First-principles data

| crystal | case | method | remark | screening part of the defect-induced Zr 3d core-level shift (same atom, with vs. without the defect) [eV] |
|---|---|---|---|---|
| amorphous ZrO2 on amorphous Al2O3 | Zr atom (bonded to 5 O at 2.05 to 2.14 Å; 2.5 Å from the defect's centre; 0.9 Å into the amorphous ZrO2 from the interface) at an O vacancy (charge -1; spin moment 1 μB; 1.9 Å into the amorphous ZrO2 from the interface) in a stack | PBEsol ΔSCF on HSE06 geometries | atoms' shifts narrowly missed their lab check; one small model of the interface; includes a move of the unpaired electrons, which photoemission may not show | -0.88 |